First-principles data

fluorine-on-oxygen substitutional defect in amorphous indium-gallium-zinc oxide (In:Ga:Zn molar ratio of 3:2:1), charge -1, as a fluoride ion, with two electrons trapped near it, with F bonded to Zn at 2.10 Å, In at 2.24 Å; r2SCAN meta-GGA (remark: a learned potential made the glass; in a larger cell the conduction band may take its electrons); largest harmonic vibrational wavenumber with only the defect atoms free to move 351 1/cm; atoms-in-molecules (AIM) charge on that fluorine atom -0.81 e
one N atom replacing one O atom in amorphous In-Ga oxide (In:Ga atomic ratio 1:2), charge -1, as a nitride ion, with N bonded to Ga at 1.87 Å, Ga at 1.92 Å, Ga at 1.94 Å, In at 2.11 Å; r2SCAN meta-GGA (remark: a learned potential made the glass); largest harmonic vibrational wavenumber with only the defect atoms free to move 732 1/cm; atoms-in-molecules (AIM) charge on that nitrogen atom -1.66 e
O interstitial in 10:1:1 (In:Ga:Zn) amorphous In-Ga-Zn oxide, charge -2, as an oxide ion, with O bonded to Ga at 1.89 Å, In at 2.09 Å, In at 2.11 Å; r2SCAN meta-GGA (remark: a learned potential made the glass); largest harmonic vibrational wavenumber with only the defect atoms free to move 627 1/cm; atoms-in-molecules (AIM) charge on that oxygen atom -1.30 e
fluorine-on-oxygen substitutional defect in amorphous indium-gallium-zinc oxide (In:Ga:Zn molar ratio of 2:1:2), charge -1, as a fluoride ion, with two electrons trapped near it, with F bonded to Zn at 1.97 Å, Zn at 2.19 Å, In at 2.36 Å; r2SCAN meta-GGA (remark: a learned potential made the glass; in a larger cell the conduction band may take its electrons); largest harmonic vibrational wavenumber with only the defect atoms free to move 378 1/cm; atoms-in-molecules (AIM) charge on that fluorine atom -0.81 e
F on O's site in amorphous In-Zn oxide (In:Zn = 5:1), charge -1, as a fluoride ion, with two electrons trapped near it, with F bonded to Zn at 2.08 Å, In at 2.15 Å; r2SCAN meta-GGA (remark: a learned potential made the glass; the ion has left its site, so it's more like an interstitial near a neutral vacancy; in a larger cell the conduction band may take its electrons); largest harmonic vibrational wavenumber with only the defect atoms free to move 340 1/cm; atoms-in-molecules (AIM) charge on that fluorine atom -0.81 e
F on O's site in amorphous In-Zn oxide (In:Zn = 1:5), charge +1, as a fluoride ion, with F bonded to Zn at 2.02 Å, Zn at 2.12 Å, Zn at 2.38 Å, Zn at 2.43 Å; r2SCAN meta-GGA (remark: a learned potential made the glass); largest harmonic vibrational wavenumber with only the defect atoms free to move 353 1/cm; atoms-in-molecules (AIM) charge on that fluorine atom -0.81 e
fluorine incorporated in place of oxygen in the amorphous InGaZnO4 network, defect charge +1, fluoride anion with Ga–F and Zn–F bonds of 1.85 and 2.20 Å, respectively; r2SCAN meta-GGA (remark: a learned potential made the glass); largest harmonic vibrational wavenumber with only the defect atoms free to move 442 1/cm; atoms-in-molecules (AIM) charge on that fluorine atom -0.78 e
O interstitial in 2:3:1 (In:Ga:Zn) amorphous In-Ga-Zn oxide, charge -2, as an oxide ion, with O bonded to Ga at 1.89 Å, Ga at 1.91 Å, In at 2.29 Å, In at 2.37 Å; r2SCAN meta-GGA (remark: a learned potential made the glass); largest harmonic vibrational wavenumber with only the defect atoms free to move 632 1/cm; atoms-in-molecules (AIM) charge on that oxygen atom -1.33 e
one added water molecule (whole or as two hydroxyls) in amorphous In-Ga-Zn oxide (In:Ga:Zn = 3:1:1), charge 0, as two hydroxyls, with O bonded to In at 2.15 Å, In at 2.19 Å, In at 2.23 Å, and O bonded to Ga at 2.14 Å, In at 2.25 Å, In at 2.32 Å; r2SCAN meta-GGA (remark: a learned potential made the glass); largest harmonic vibrational wavenumber with only the defect atoms free to move 3756 1/cm; average net Bader charge on that O -1.29 e
interstitial Cl in amorphous In-Ga-Zn oxide (In:Ga:Zn = 2:2:1), charge -1, as a chloride ion, with Cl bonded to In at 2.60 Å, In at 2.61 Å, In at 2.65 Å, In at 2.86 Å; r2SCAN meta-GGA (remark: a learned potential made the glass); largest harmonic vibrational wavenumber with only the defect atoms free to move 277 1/cm; atoms-in-molecules (AIM) charge on that chlorine atom -0.66 e
oxygen interstitial defect in a-In-Ga-O, In/Ga = 1/5, charge -2, as an oxide ion, with O bonded to Ga at 1.84 Å, Ga at 1.93 Å, Ga at 2.05 Å; r2SCAN meta-GGA (remark: a learned potential made the glass); largest harmonic vibrational wavenumber with only the defect atoms free to move 669 1/cm; atoms-in-molecules (AIM) charge on that oxygen atom -1.32 e
O interstitial in 4:2:3 (In:Ga:Zn) amorphous In-Ga-Zn oxide, charge -2, as an oxide ion, with O bonded to Ga at 1.92 Å, Zn at 1.96 Å, Ga at 2.06 Å, In at 2.23 Å; r2SCAN meta-GGA (remark: a learned potential made the glass); largest harmonic vibrational wavenumber with only the defect atoms free to move 560 1/cm; atoms-in-molecules (AIM) charge on that oxygen atom -1.32 e
one N atom replacing one O atom in amorphous In-Zn oxide (In:Zn atomic ratio 1:2), charge -1, as a nitride ion, with N bonded to Zn at 1.90 Å, Zn at 2.00 Å, Zn at 2.00 Å, Zn at 2.03 Å, Zn at 2.05 Å; r2SCAN meta-GGA (remark: a learned potential made the glass); largest harmonic vibrational wavenumber with only the defect atoms free to move 624 1/cm; atoms-in-molecules (AIM) charge on that nitrogen atom -1.53 e
one N atom replacing one O atom in amorphous In-Ga oxide (In:Ga atomic ratio 3:1), q = -1, nitride configuration, d(N–Ga) = 1.89 Å, d(N–In) = 2.11, 2.12, 2.18 Å; r2SCAN meta-GGA (remark: a learned potential made the glass); largest harmonic vibrational wavenumber with only the defect atoms free to move 662 1/cm; atoms-in-molecules (AIM) charge on that nitrogen atom -1.54 e
F interstitial in 4:1:1 (In:Ga:Zn) amorphous In-Ga-Zn oxide, q = -1, fluoride, d(F–In) = 2.11 Å, 2.15 Å, 2.64 Å; r2SCAN meta-GGA (remark: a learned potential made the glass); largest harmonic vibrational wavenumber with only the defect atoms free to move 462 1/cm; atoms-in-molecules (AIM) charge on that fluorine atom -0.80 e
O interstitial in 3:1:2 (In:Ga:Zn) amorphous In-Ga-Zn oxide, charge -2, as an oxide ion, with O bonded to Zn at 1.95 Å, Zn at 2.16 Å, In at 2.18 Å, In at 2.30 Å; r2SCAN meta-GGA (remark: a learned potential made the glass); largest harmonic vibrational wavenumber with only the defect atoms free to move 508 1/cm; atoms-in-molecules (AIM) charge on that oxygen atom -1.29 e
interstitial Cl in amorphous In-Ga-Zn oxide (In:Ga:Zn = 2:1:1), charge -1, as a chloride ion, with Cl bonded to In at 2.42 Å, Ga at 2.61 Å; r2SCAN meta-GGA (remark: a learned potential made the glass); largest harmonic vibrational wavenumber with only the defect atoms free to move 300 1/cm; atoms-in-molecules (AIM) charge on that chlorine atom -0.66 e
water molecule taken up intact or as two OH groups by an amorphous oxide of indium, gallium and zinc in the atomic ratio 1:3:2, charge 0, as two hydroxyls, with O bonded to Ga at 1.81 Å, Zn at 1.97 Å, and O bonded to Ga at 1.91 Å, Ga at 2.05 Å, Zn at 2.24 Å; r2SCAN meta-GGA (remark: a learned potential made the glass); largest harmonic vibrational wavenumber with only the defect atoms free to move 3025 1/cm; average net Bader charge on that O -1.33 e
oxygen interstitial defect in a-In-Zn-O, In/Zn = 2/1, charge -2, as an oxide ion, with O bonded to In at 2.05 Å, In at 2.10 Å, In at 2.20 Å; r2SCAN meta-GGA (remark: a learned potential made the glass); largest harmonic vibrational wavenumber with only the defect atoms free to move 566 1/cm; atoms-in-molecules (AIM) charge on that oxygen atom -1.25 e
one F atom replacing one O atom in amorphous Ga-Zn oxide (Ga:Zn atomic ratio 2:1), charge +1, as a fluoride ion, with F bonded to Zn at 1.95 Å, Ga at 1.99 Å, Zn at 2.27 Å; r2SCAN meta-GGA (remark: a learned potential made the glass); largest harmonic vibrational wavenumber with only the defect atoms free to move 448 1/cm; atoms-in-molecules (AIM) charge on that fluorine atom -0.80 e
F on O's site in amorphous In-Ga oxide (In:Ga = 1:1), charge +1, as a fluoride ion, with F bonded to Ga at 2.00 Å, Ga at 2.12 Å, In at 2.37 Å; r2SCAN meta-GGA (remark: a learned potential made the glass); largest harmonic vibrational wavenumber with only the defect atoms free to move 366 1/cm; atoms-in-molecules (AIM) charge on that fluorine atom -0.81 e
one added water molecule (whole or as two hydroxyls) in amorphous In-Ga oxide (In:Ga = 2:1), charge 0, as two hydroxyls, with O bonded to In at 2.12 Å, In at 2.27 Å, In at 2.50 Å, and O bonded to Ga at 1.99 Å, In at 2.12 Å; r2SCAN meta-GGA (remark: a learned potential made the glass); largest harmonic vibrational wavenumber with only the defect atoms free to move 3521 1/cm; average net Bader charge on that O -1.27 e
one added water molecule (whole or as two hydroxyls) in amorphous Ga-Zn oxide (Ga:Zn = 1:5), charge 0, as two hydroxyls, with O bonded to Zn at 2.01 Å, Zn at 2.05 Å, Zn at 2.09 Å, and O bonded to Ga at 1.94 Å, Zn at 2.07 Å, Zn at 2.12 Å; r2SCAN meta-GGA (remark: a learned potential made the glass); largest harmonic vibrational wavenumber with only the defect atoms free to move 3279 1/cm; average net Bader charge on that O -1.31 e
interstitial F in amorphous In-Ga-Zn oxide (In:Ga:Zn = 2:1:3), charge -1, as a fluoride ion, with F bonded to Zn at 2.08 Å, Zn at 2.08 Å, Zn at 2.37 Å; r2SCAN meta-GGA (remark: a learned potential made the glass); largest harmonic vibrational wavenumber with only the defect atoms free to move 322 1/cm; atoms-in-molecules (AIM) charge on that fluorine atom -0.81 e
one F atom replacing one O atom in amorphous In-Zn oxide (In:Zn atomic ratio 1:1), charge state +1, fluoride ion, bond lengths F–Zn 2.07 Å, F–In 2.21 and 2.65 Å; r2SCAN meta-GGA (remark: a learned potential made the glass); largest harmonic vibrational wavenumber with only the defect atoms free to move 316 1/cm; atoms-in-molecules (AIM) charge on that fluorine atom -0.80 e
F interstitial in 1:3:6 (In:Ga:Zn) amorphous In-Ga-Zn oxide, fluorine incorporated as fluoride, bridging two indium atoms at 2.13 and 2.21 Å, defect charge -1; r2SCAN meta-GGA (remark: a learned potential made the glass); largest harmonic vibrational wavenumber with only the defect atoms free to move 419 1/cm; atoms-in-molecules (AIM) charge on that fluorine atom -0.80 e
N on O's site in amorphous Ga-Zn oxide (Ga:Zn = 1:1), charge -1, as a nitride ion, with N bonded to Ga at 1.86 Å, Ga at 1.86 Å, Ga at 1.91 Å; r2SCAN meta-GGA (remark: a learned potential made the glass); largest harmonic vibrational wavenumber with only the defect atoms free to move 735 1/cm; atoms-in-molecules (AIM) charge on that nitrogen atom -1.60 e
one Cl atom replacing one O atom in amorphous Ga-Zn oxide (Ga:Zn atomic ratio 5:1), charge -1, as a chloride ion, with two electrons trapped near it, with Cl bonded to Ga at 2.20 Å, Zn at 2.36 Å, Zn at 2.78 Å; r2SCAN meta-GGA (remark: a learned potential made the glass); largest harmonic vibrational wavenumber with only the defect atoms free to move 379 1/cm; atoms-in-molecules (AIM) charge on that chlorine atom -0.68 e
water molecule taken up intact or as two OH groups by an amorphous oxide of indium, gallium and zinc in the atomic ratio 1:4:1, charge 0, as two hydroxyls, with O bonded to Ga at 1.84 Å, Zn at 2.09 Å, and O bonded to In at 2.21 Å, In at 2.26 Å, In at 2.44 Å; r2SCAN meta-GGA (remark: a learned potential made the glass); largest harmonic vibrational wavenumber with only the defect atoms free to move 3487 1/cm; average net Bader charge on that O -1.29 e
N on O's site in amorphous In-Ga-Zn oxide (In:Ga:Zn = 1:1:4), charge -1, as a nitride ion, with N bonded to Zn at 1.83 Å, Zn at 1.91 Å, Zn at 1.92 Å, In at 2.11 Å; r2SCAN meta-GGA (remark: a learned potential made the glass; in a larger cell the conduction band may take its electrons); largest harmonic vibrational wavenumber with only the defect atoms free to move 690 1/cm; atoms-in-molecules (AIM) charge on that nitrogen atom -1.50 e
F interstitial in 1:1:2 (In:Ga:Zn) amorphous In-Ga-Zn oxide, charge state -1, fluoride ion, bond lengths F–Zn 2.10 Å, F–In 2.20 and 2.44 Å; r2SCAN meta-GGA (remark: a learned potential made the glass); largest harmonic vibrational wavenumber with only the defect atoms free to move 336 1/cm; atoms-in-molecules (AIM) charge on that fluorine atom -0.81 e
one N atom replacing one O atom in amorphous In-Zn oxide (In:Zn atomic ratio 1:3), charge -1, as a nitride ion, with N bonded to Zn at 1.89 Å, Zn at 1.92 Å, Zn at 2.04 Å, In at 2.12 Å; r2SCAN meta-GGA (remark: a learned potential made the glass); largest harmonic vibrational wavenumber with only the defect atoms free to move 670 1/cm; atoms-in-molecules (AIM) charge on that nitrogen atom -1.49 e